Simulation summary

PBEsol ΔSCF on r²SCAN+rVV10 geometries run on silanol-terminated SiO₂ (α-cristobalite, (101) face) with 4.9 single ≡Si–OH sites per nm², surface O atom (bonded to Si, and to Sb of the adsorbate; 0.4 Å below the adsorbate-free surface's top heavy atom) beside the adsorbed product of the step O-SbCl2* + Se(SiMe3)2 → O-SbCl(Se(SiMe3))* + SiMe3Cl (earlier: SbCl3 binds at O-H and loses Cl as HCl), adsorbate coverage of 0.61 per nm² (remark: its lab check passed, but had no case like this; the product may have lower forms; less sure, as electrons probably drifted into a level that the hole pulls down) finished: core-level O 1s binding energy (from the vacuum level of the adsorbate-free surface, calibrated to one measured line) = 536.82 eV, core-level O 1s binding-energy shift (relative to the substrate's own line) = -1.12 eV
r²SCAN ΔSCF on r²SCAN+rVV10 geometries run on amorphous HfO2 with 6.7 OH per nm², surface O atom (bonded to 2 Hf, and to Zn of the adsorbate; 1.0 Å below the adsorbate-free surface's top heavy atom) beside the adsorbed product of the step O-H* + ZnEt2 → O-ZnEt* + C2H6, coverage 0.84 per nm² (remark: its lab check passed, but had no case like this; one small patch, and a learned potential made the glass; the product may have lower forms) finished: core-level O 1s binding energy (from the vacuum level of the adsorbate-free surface, calibrated to one measured line) = 534.55 eV, core-level O 1s binding-energy shift (relative to the substrate's own line) = 0.20 eV, initial-state part of the O 1s shift (relative to the substrate's own line) = -0.01 eV, final-state (screening) part of the O 1s shift (relative to the substrate's own line) = 0.21 eV
HSE06 ΔSCF on r²SCAN+rVV10 geometries run on amorphous InGaZnO4 with 6.9 OH per nm², surface O atom (bonded to H and In, and to In of the adsorbate; 0.4 Å above the adsorbate-free surface's top heavy atom) beside intact adsorbed (3-dimethylaminopropyl)dimethylindium, coverage 0.86 per nm² (remark: its lab check passed, but had no case like this; one small patch, and a learned potential made the glass; the surface is metastable, as it has a lower form; partly dissociated, with a bond stretched by over 18%; a bond of the surface opens) finished: core-level O 1s binding energy (from the vacuum level of the adsorbate-free surface, calibrated to one measured line) = 536.19 eV, core-level O 1s binding-energy shift (relative to the substrate's own line) = 1.65 eV
r²SCAN ΔSCF run on amorphous ZrO₂ MIM capacitor with Pt(111) electrodes, O atom (bonded to 3 Zr at 2.10 to 2.17 Å; 3.0 Å into the amorphous ZrO2 from the electrode's outer plane) in a stack (remark: atoms' shifts narrowly missed their lab check; one small model of the interface; the oxide's binding energies are probably too high) finished: core-level O 1s binding energy (from the Fermi level, calibrated to one measured line) = 529.39 eV
r²SCAN ΔSCF on r²SCAN+rVV10 geometries run on bare amorphous Al2O3, surface O atom (bonded to 2 Al, and to Zn of the adsorbate; 0.1 Å above the adsorbate-free surface's top heavy atom; one of 2 alike) beside reacted ZnEt2 (split into C2H5Zn (on O) and C2H5 (on Al)), coverage 0.90 per nm² (remark: its lab check passed, but had no case like this; one small patch, and a learned potential made the glass; other products may be lower) finished: core-level O 1s binding energy (from the vacuum level of the adsorbate-free surface, calibrated to one measured line) = 536.35 eV, core-level O 1s binding-energy shift (relative to the substrate's own line) = -0.52 eV, initial-state part of the O 1s shift (relative to the substrate's own line) = -0.28 eV, final-state (screening) part of the O 1s shift (relative to the substrate's own line) = -0.24 eV
PBEsol ΔSCF on r²SCAN+rVV10 geometries run on hydroxylated wurtzite ZnO(0001), with 5.6 bridging OH per nm², surface O atom (bonded to Zn, and to Zr of the adsorbate; 0.6 Å above the adsorbate-free surface's top heavy atom) beside the adsorbed product of the step O-H* + ZrCp(NMe2)3 → O-Zr(C5H5)(NMe2)2* + HNMe2, coverage 0.92 per nm² (remark: its lab check passed, but had no case like this; the slab has an unscreened polarization field; the slab's own field lowers the top's lines by roughly 0.2 eV against the substrate's; the product may have lower forms) finished: core-level O 1s binding energy (from the vacuum level of the adsorbate-free surface, calibrated to one measured line) = 532.55 eV, core-level O 1s binding-energy shift (relative to the substrate's own line) = -0.98 eV
r²SCAN ΔSCF on r²SCAN+rVV10 geometries run on hydroxylated monoclinic ZrO₂ (1̄11) facet with 4.5 μ-OH groups per nm², surface O atom (bonded to 3 Zr, and to Si of the adsorbate; 0.9 Å below the adsorbate-free surface's top heavy atom) beside intact adsorbed SiF4, adsorbate coverage of 0.75 per nm² (remark: its lab check passed, but had no case like this; a bond of the surface opens) finished: core-level O 1s binding energy (from the vacuum level of the adsorbate-free surface, calibrated to one measured line) = 535.21 eV, core-level O 1s binding-energy shift (relative to the substrate's own line) = 0.55 eV, initial-state part of the O 1s shift (relative to the substrate's own line) = 0.01 eV, final-state (screening) part of the O 1s shift (relative to the substrate's own line) = 0.54 eV